DFT results

Q: What does r2SCAN+rVV10 give for the band of the Si-O stretch of OH bonded to Si (the lower in wavenumber of 2 such; one mode per cell) at the reacting site after the step O-H* + Hf(NEtMe)4 → O-Hf(NEtMe)3* + HNEtMe on amorphous SiO2 with 4.1 OH per nm² (1.5 nm² cell) (remark: not checked against measurements; one small patch, and a learned potential made the glass; the product may have lower forms)?
A: The infrared band strength per cell for out-of-plane polarisation is 4.7 km/mol.